crystal  space group  system  theory  calculated band-gap energy [eV]
Mg3ZnO4  Cm  (010) surface, 4.9 Å film  r2SCAN+D3(BJ)  3.02